transition-state theory on RPBE//r2SCAN+rVV10 run on clean GaN(10-10) but for one Sc atom in the closest like top site not directly bonded to the site, reaction H* + H* → H2(g) (recombinative desorption) at two bonded surface atoms (Ga-H and N-H), lateral cell area of 1.32 nm² (remark: r2SCAN+rVV10 missed its lab check on barriers) finished: log10 of the rate constant of crossing the barrier in s⁻¹ (700 °C) = 1.8, log10 of the rate constant of crossing the barrier in s⁻¹ (900 °C) = 3.8, log10 of the rate constant of crossing the barrier in s⁻¹ (1100 °C) = 5.2